Relaxed structures from a DFT study of Fe on B's site at the As core of the 30° Shockley partial in BAs (F-43m)

They can include metastable forms and reference structures, such as a clean host or a free molecule. Learned potentials proposed many of the starting structures, and made any amorphous part.

The defect in the dipole's cell (As288B287Fe, charge -3, net moment 2 μB), relaxed in r2SCAN:
576
Lattice="18.0959 -16.6167 0.8433 17.1672 16.6167 -0.6945 0 0 13.5337" pbc="T T T"
As 10.555 7.945 -0.265
B 12.529 8.634 -0.167
B 24.264 8.64 -0.217
B 14.587 3.106 -0.067
As 14.533 5.177 -0.117
As 20.402 5.18 -0.095
B 16.487 5.866 -0.094
B 22.34 5.879 -0.14
As 16.467 7.937 -0.104
As 22.323 7.94 -0.149
B 18.421 8.624 -0.099
As 12.546 10.717 -0.144
As 18.427 10.693 -0.072
B 14.521 11.397 -0.081
B 20.375 11.379 -0.092
As 18.514 2.414 -0.025
B 20.447 3.112 -0.05
As 20.407 13.445 -0.032
As 14.568 13.472 -0.01
B 16.539 14.165 0.019
B 10.962 -2.479 0.206
B 22.655 -2.407 0.222
As 9.074 -3.319 0.323
As 24.712 -5.856 0.382
B 9.072 -5.332 0.357
As 26.687 -3.017 0.424
As 7.098 -5.934 0.491
B 26.683 -5.13 0.473
B 5.176 -2.498 0.59
B 28.706 -2.374 0.779
As 5.304 -0.435 0.857
B 3.396 0.318 0.871
As 34.754 -0.357 0.991
B 32.844 0.351 1.03
As 3.583 2.408 1.048
As 28.85 -0.295 1.161
B 5.592 3.091 1.16
As 5.606 5.171 1.184
B 29.115 3.184 1.298
As 29.143 5.232 1.321
B 7.591 5.852 1.329
B 25.255 5.915 1.44
As 25.245 7.962 1.444
B 9.57 8.662 1.392
As 8.278 -0.602 1.54
As 9.66 2.351 1.497
As 27.181 2.523 1.487
As 11.572 5.171 1.494
As 23.324 5.197 1.539
As 13.52 7.945 1.541
As 21.437 2.423 1.643
B 11.613 3.092 1.553
B 23.361 3.13 1.581
As 17.474 5.176 1.608
B 13.534 5.868 1.555
B 19.42 5.868 1.598
As 19.4 7.936 1.588
B 15.484 8.63 1.584
B 21.348 8.628 1.557
As 15.495 10.705 1.612
As 21.35 10.693 1.579
B 17.456 11.392 1.631
B 10.035 0.294 1.712
B 21.534 0.351 1.726
As 15.582 2.412 1.653
B 17.524 3.106 1.654
As 17.495 13.467 1.696
B 19.45 14.159 1.69
As 13.777 -0.36 1.769
As 19.604 -0.348 1.756
As 25.396 -0.294 1.752
B 15.698 0.339 1.751
As 15.792 -14.175 1.863
B 17.752 -13.478 1.861
As 17.803 -11.406 1.916
B 19.768 -10.717 1.94
B 15.871 -7.946 1.943
As 15.855 -5.878 1.925
B 17.801 -5.186 1.918
As 11.925 -3.145 1.911
As 17.756 -3.115 1.864
B 13.851 -2.434 1.859
B 19.7 -2.42 1.866
B 13.918 -10.699 1.958
As 13.924 -8.637 1.97
As 19.784 -8.642 1.956
B 21.749 -7.952 2.002
As 10.029 -5.949 2.05
As 21.74 -5.874 1.977
B 11.957 -5.214 1.964
B 23.702 -5.174 2.038
As 23.667 -3.094 1.965
B 8.13 -2.599 1.992
B 25.619 -2.357 2.023
As 25.699 -8.666 2.143
B 10.036 -7.991 2.059
As 27.679 -5.855 2.21
B 6.13 -5.234 2.214
As 6.142 -3.169 2.248
B 27.165 0.57 2.175
B 29.664 -5.193 2.38
As 29.704 -3.113 2.455
B 31.706 -2.441 2.534
As 2.369 -0.361 2.53
B 0.451 0.342 2.561
As 31.895 -0.355 2.706
Fe 6.63 0.056 2.802
B 30.022 0.348 2.783
As 6.597 2.406 2.879
As 30.081 2.451 2.931
B 28.173 5.924 3.033
B 8.597 3.066 3.1
B 26.209 3.29 3.139
As 8.604 5.152 3.06
As 26.21 5.294 3.13
As 10.564 7.96 3.119
B 10.567 5.873 3.151
B 22.346 5.879 3.243
As 22.326 7.942 3.234
B 12.533 8.645 3.218
B 24.272 8.634 3.166
As 12.547 10.727 3.243
As 12.626 2.402 3.293
As 24.327 2.461 3.277
B 14.577 3.103 3.321
B 20.452 3.11 3.333
As 14.528 5.175 3.267
As 20.406 5.18 3.288
B 16.483 5.865 3.29
As 16.465 7.936 3.28
B 18.418 8.624 3.284
As 18.425 10.693 3.31
B 14.521 11.402 3.308
B 20.371 11.381 3.29
B 12.779 0.329 3.443
B 18.617 0.343 3.441
B 24.361 0.37 3.39
As 18.517 2.415 3.358
As 20.394 13.448 3.353
As 14.563 13.476 3.382
B 16.534 14.167 3.41
As 18.707 -14.183 3.541
B 16.766 -2.423 3.542
As 10.866 -0.385 3.481
As 16.684 -0.351 3.458
As 22.478 -0.336 3.457
B 14.849 -13.466 3.581
B 20.688 -13.489 3.575
As 14.884 -11.398 3.631
As 20.742 -11.414 3.632
B 16.836 -10.709 3.616
As 16.847 -8.638 3.633
B 18.802 -7.949 3.641
As 18.788 -5.877 3.622
B 14.873 -5.189 3.614
B 20.742 -5.186 3.647
As 14.829 -3.119 3.562
As 20.696 -3.114 3.586
B 10.943 -2.461 3.599
B 22.642 -2.407 3.61
B 22.721 -10.731 3.704
As 11.008 -8.648 3.736
As 22.738 -8.648 3.712
B 12.95 -7.949 3.671
As 12.933 -5.886 3.654
B 9.051 -5.259 3.747
As 9.035 -3.209 3.71
B 24.711 -7.956 3.802
As 24.715 -5.859 3.765
As 26.702 -3.033 3.801
As 7.099 -5.925 3.873
B 26.689 -5.138 3.854
B 5.147 -2.461 4.024
B 27.226 0.566 3.999
B 28.733 -2.392 4.141
B 3.251 0.359 4.275
As 5.09 -0.385 4.359
As 34.738 -0.355 4.402
As 28.981 -0.319 4.421
B 32.818 0.348 4.442
As 3.555 2.432 4.421
B 5.581 3.134 4.512
B 29.135 3.193 4.647
As 5.597 5.193 4.578
As 27.214 2.515 4.717
As 29.149 5.237 4.693
B 7.591 5.851 4.709
As 25.243 7.97 4.848
B 9.569 8.663 4.778
As 9.63 2.364 4.866
B 11.596 3.086 4.942
As 11.564 5.168 4.877
As 23.322 5.201 4.931
B 13.529 5.864 4.94
B 25.254 5.922 4.853
As 13.519 7.942 4.924
B 21.345 8.628 4.939
As 7.877 -0.482 4.958
As 25.524 -0.279 5.012
As 15.578 2.412 5.035
As 21.433 2.424 5.035
B 17.521 3.105 5.037
B 23.356 3.134 4.972
As 17.473 5.175 4.99
B 19.419 5.867 4.98
As 19.399 7.935 4.97
B 15.483 8.628 4.968
As 15.496 10.702 4.996
As 21.345 10.691 4.96
B 17.457 11.391 5.015
B 9.78 0.296 5.108
B 15.685 0.339 5.132
B 21.515 0.35 5.134
As 17.496 13.464 5.083
B 19.445 14.167 5.076
B 17.747 -13.479 5.249
As 17.753 -3.115 5.25
B 13.84 -2.431 5.244
As 13.756 -0.357 5.151
As 19.592 -0.348 5.158
As 15.785 -14.176 5.254
As 17.801 -11.406 5.301
B 13.922 -10.695 5.337
B 19.766 -10.716 5.323
As 19.785 -8.64 5.339
B 15.872 -7.944 5.327
As 15.854 -5.877 5.309
B 11.95 -5.203 5.348
B 17.8 -5.186 5.302
As 11.911 -3.134 5.297
As 23.682 -3.082 5.343
B 19.696 -2.421 5.253
As 13.926 -8.634 5.352
B 10.029 -7.971 5.442
B 21.751 -7.949 5.386
As 10.016 -5.919 5.429
As 21.744 -5.87 5.36
B 23.71 -5.167 5.419
B 8.034 -2.492 5.397
B 25.645 -2.344 5.386
As 25.7 -8.666 5.529
As 27.676 -5.853 5.598
B 6.12 -5.239 5.595
As 6.119 -3.182 5.636
B 29.658 -5.187 5.77
As 29.692 -3.102 5.852
B 31.687 -2.434 5.927
As 2.328 -0.353 5.936
B 0.435 0.349 5.971
B 6.239 0.299 5.973
As 31.798 -0.342 6.123
B 29.851 0.382 6.204
As 6.533 2.37 6.209
As 30.032 2.463 6.32
As 8.577 5.124 6.447
B 28.179 5.911 6.412
B 8.569 3.011 6.483
B 26.271 3.119 6.51
As 26.246 5.202 6.504
B 10.553 5.848 6.536
As 10.555 7.945 6.503
B 24.264 8.654 6.549
B 22.34 5.883 6.627
As 22.323 7.947 6.617
B 12.528 8.634 6.6
As 12.545 10.717 6.624
B 24.512 0.382 6.738
As 12.617 2.399 6.673
As 18.511 2.414 6.742
As 24.35 2.443 6.652
B 14.571 3.1 6.703
B 20.446 3.113 6.717
As 14.526 5.174 6.651
As 20.402 5.182 6.672
B 16.483 5.865 6.674
As 16.467 7.938 6.664
B 18.422 8.628 6.669
As 18.431 10.7 6.695
B 14.52 11.397 6.688
B 20.382 11.393 6.674
As 20.414 13.468 6.736
As 10.793 -0.376 6.845
As 16.666 -0.352 6.841
As 22.561 -0.337 6.816
B 12.732 0.325 6.81
B 18.595 0.342 6.826
As 14.566 13.471 6.761
B 16.535 14.166 6.791
As 18.705 -14.178 6.929
As 14.821 -3.119 6.944
B 16.758 -2.424 6.925
B 14.826 -13.473 6.969
B 20.685 -13.477 6.957
As 14.876 -11.401 7.015
As 20.74 -11.405 7.02
B 16.831 -10.712 7
As 16.846 -8.64 7.016
B 18.802 -7.949 7.025
As 12.927 -5.886 7.035
As 18.79 -5.876 7.004
B 14.868 -5.189 6.996
B 20.746 -5.183 7.029
As 20.704 -3.109 6.966
B 10.914 -2.448 6.979
B 22.657 -2.407 6.989
B 22.716 -10.713 7.091
As 11.002 -8.649 7.115
As 22.735 -8.638 7.101
B 12.946 -7.951 7.053
B 9.039 -5.231 7.126
As 9 -3.173 7.092
B 24.711 -7.952 7.187
As 24.713 -5.855 7.15
B 26.683 -5.13 7.241
As 26.687 -3.018 7.191
As 7.093 -5.914 7.255
B 5.192 -2.458 7.396
B 28.706 -2.375 7.547
As 5.269 -0.367 7.634
B 3.346 0.339 7.626
As 34.735 -0.355 7.777
B 32.831 0.352 7.811
As 3.551 2.423 7.8
As 28.851 -0.296 7.929
B 5.563 3.098 7.89
As 5.599 5.18 7.949
B 29.116 3.183 8.063
As 29.143 5.231 8.084
B 7.586 5.847 8.094
B 25.256 5.917 8.204
As 25.244 7.966 8.206
B 9.567 8.658 8.16
As 9.634 2.348 8.261
As 27.182 2.522 8.253
B 11.597 3.081 8.326
B 23.361 3.131 8.347
As 11.562 5.161 8.262
As 23.325 5.198 8.304
B 13.527 5.862 8.324
As 13.517 7.941 8.308
B 21.346 8.627 8.323
As 21.348 10.691 8.345
As 15.574 2.41 8.417
As 21.437 2.423 8.408
B 17.519 3.103 8.42
As 17.472 5.174 8.374
B 19.419 5.867 8.364
As 19.4 7.935 8.355
B 15.482 8.629 8.352
As 15.496 10.705 8.38
B 17.459 11.394 8.398
As 13.73 -0.359 8.529
As 19.606 -0.348 8.518
As 25.397 -0.294 8.519
B 15.668 0.338 8.512
B 21.535 0.351 8.49
As 17.499 13.469 8.466
B 19.457 14.164 8.459
As 15.789 -14.174 8.634
B 17.748 -13.475 8.631
As 17.756 -3.115 8.628
B 13.829 -2.431 8.625
B 19.7 -2.42 8.631
As 8.009 -0.531 8.599
B 9.837 0.296 8.556
As 17.801 -11.404 8.686
B 13.919 -10.7 8.724
B 19.765 -10.714 8.709
As 13.924 -8.637 8.734
As 19.783 -8.639 8.725
B 15.871 -7.947 8.708
As 15.855 -5.879 8.689
As 21.739 -5.871 8.747
B 11.945 -5.201 8.729
B 17.801 -5.186 8.683
As 11.897 -3.132 8.674
As 23.668 -3.093 8.732
B 10.026 -7.965 8.819
B 21.747 -7.947 8.773
As 10.009 -5.909 8.808
B 23.702 -5.173 8.806
B 8.06 -2.526 8.839
B 25.619 -2.357 8.79
As 25.697 -8.669 8.912
B 27.165 0.57 8.942
As 27.678 -5.858 8.978
B 6.124 -5.243 8.982
As 6.135 -3.19 9.029
B 29.663 -5.195 9.148
As 29.703 -3.114 9.224
B 31.704 -2.442 9.304
As 2.383 -0.358 9.303
B 0.459 0.344 9.343
B 6.309 0.302 9.333
As 31.888 -0.356 9.482
B 30.017 0.348 9.556
As 6.547 2.37 9.589
As 30.08 2.452 9.699
As 8.578 5.126 9.831
B 28.173 5.923 9.791
B 8.575 3.017 9.866
B 26.209 3.289 9.903
As 26.21 5.293 9.893
B 10.554 5.848 9.919
As 10.554 7.946 9.887
B 24.273 8.626 9.93
As 24.327 2.461 10.043
As 14.527 5.172 10.034
B 22.346 5.877 10.009
As 16.467 7.937 10.046
As 22.326 7.939 10
B 12.528 8.635 9.986
As 12.543 10.721 10.01
As 12.623 2.393 10.06
As 18.518 2.414 10.122
B 14.574 3.099 10.087
B 20.453 3.109 10.098
As 20.406 5.178 10.054
B 16.483 5.864 10.057
B 18.422 8.627 10.051
As 18.431 10.699 10.077
B 14.519 11.399 10.075
B 20.384 11.388 10.058
As 14.563 13.475 10.149
As 20.416 13.461 10.121
As 16.688 -0.352 10.209
As 22.478 -0.336 10.222
B 12.758 0.321 10.221
B 18.619 0.342 10.198
B 24.36 0.37 10.156
B 16.537 14.166 10.177
As 18.706 -14.181 10.312
B 20.687 -13.487 10.344
As 14.829 -3.121 10.319
B 16.765 -2.424 10.303
As 10.823 -0.385 10.26
B 14.848 -13.466 10.351
As 14.884 -11.397 10.398
As 20.74 -11.413 10.403
B 16.835 -10.709 10.385
As 16.847 -8.638 10.4
B 12.95 -7.95 10.432
B 18.802 -7.949 10.409
As 12.933 -5.888 10.411
As 18.788 -5.877 10.389
B 14.873 -5.19 10.375
B 20.741 -5.183 10.414
As 20.696 -3.112 10.352
B 10.925 -2.46 10.375
B 22.642 -2.406 10.376
B 22.719 -10.733 10.471
As 11.008 -8.649 10.489
As 22.737 -8.647 10.481
As 24.714 -5.859 10.533
B 9.047 -5.255 10.532
As 9.015 -3.201 10.507
B 24.711 -7.957 10.57
As 7.1 -5.938 10.639
B 26.688 -5.139 10.622
As 26.7 -3.033 10.568
B 5.2 -2.474 10.771
B 27.223 0.567 10.767
B 28.731 -2.392 10.908
As 5.304 -0.388 10.968
B 3.387 0.331 11.01
As 34.747 -0.356 11.174
As 28.976 -0.318 11.191
B 32.823 0.349 11.214
As 3.565 2.418 11.187
B 5.573 3.091 11.279
As 5.604 5.174 11.335
B 29.133 3.193 11.413
As 27.212 2.516 11.483
As 29.148 5.238 11.457
B 7.588 5.845 11.48
B 9.567 8.659 11.545
As 9.629 2.343 11.646
As 11.562 5.158 11.645
B 25.254 5.916 11.619
As 25.245 7.962 11.613
B 11.6 3.075 11.707
B 23.355 3.132 11.738
As 23.322 5.198 11.697
B 13.528 5.86 11.706
B 19.42 5.866 11.746
As 13.518 7.939 11.691
As 19.399 7.932 11.737
B 15.483 8.626 11.734
B 21.345 8.62 11.705
As 21.344 10.68 11.729
As 25.521 -0.279 11.778
As 15.587 2.411 11.798
As 21.432 2.423 11.801
B 17.527 3.105 11.801
As 17.475 5.175 11.756
As 15.497 10.701 11.762
B 17.46 11.391 11.781
As 17.503 13.465 11.846
B 19.46 14.16 11.841
As 13.802 -0.361 11.894
As 19.592 -0.348 11.921
B 9.838 0.286 11.949
B 15.715 0.339 11.884
B 21.515 0.35 11.899
As 15.788 -14.176 12.024
B 17.752 -13.479 12.021
As 11.929 -3.149 12.05
As 17.754 -3.115 12.013
B 13.855 -2.436 12.003
B 19.696 -2.42 12.018
As 17.802 -11.406 12.07
B 13.921 -10.695 12.103
B 19.768 -10.719 12.095
As 13.925 -8.635 12.116
As 19.785 -8.641 12.108
B 15.871 -7.944 12.092
As 15.854 -5.877 12.073
As 21.743 -5.869 12.127
B 11.959 -5.218 12.109
B 17.8 -5.185 12.068
As 23.68 -3.082 12.11
B 10.038 -7.998 12.2
B 21.75 -7.948 12.153
As 10.033 -5.959 12.182
B 23.708 -5.167 12.186
B 8.062 -2.599 12.248
B 25.644 -2.344 12.153
As 25.697 -8.67 12.297
As 27.675 -5.856 12.364
B 6.123 -5.268 12.357
As 6.124 -3.225 12.408
B 29.657 -5.188 12.536
As 29.691 -3.103 12.618
As 8.077 -0.589 12.578
B 31.686 -2.434 12.693
As 2.408 -0.364 12.686
B 0.49 0.342 12.716
B 6.241 0.284 12.688
As 31.797 -0.342 12.888
B 29.849 0.383 12.97
As 6.541 2.356 12.992
As 30.031 2.465 13.087
As 8.579 5.123 13.218
B 28.181 5.903 13.179
B 8.581 3.009 13.257
B 26.269 3.118 13.277
As 26.245 5.2 13.272
B 10.555 5.847 13.302
As 12.642 2.402 13.438
As 24.348 2.442 13.419
B 24.51 0.382 13.505
As 10.98 -0.384 13.595
As 16.68 -0.352 13.605
As 22.558 -0.337 13.584
B 12.857 0.331 13.56
B 18.603 0.342 13.592
As 18.722 -14.183 13.695
B 14.826 -13.472 13.736
B 20.704 -13.494 13.736
As 14.831 -3.123 13.708
As 20.702 -3.109 13.733
B 16.765 -2.425 13.691
As 14.875 -11.4 13.782
As 20.747 -11.417 13.787
B 16.831 -10.712 13.768
As 16.845 -8.639 13.783
B 12.949 -7.957 13.819
B 18.802 -7.949 13.792
As 12.934 -5.893 13.8
As 18.789 -5.875 13.771
B 14.873 -5.192 13.762
B 20.745 -5.183 13.796
B 22.723 -10.729 13.856
As 11.007 -8.662 13.88
As 22.738 -8.646 13.862
B 24.711 -7.953 13.953
